Computed values

[GGA-PBEsol] AlGaIn2O6 [Cm], +3% biaxial strain in the (001) plane: distance from In to its farthest first-shell neighbor = 2.252 angstrom, strain perpendicular to the (001) plane = -2.441 %
[GGA-PBE] InGa3Al2N6 [Cm], +0.5% biaxial strain in the (001) plane: distance from In to its farthest first-shell neighbor = 2.158 angstrom, strain perpendicular to the (001) plane = -0.366 %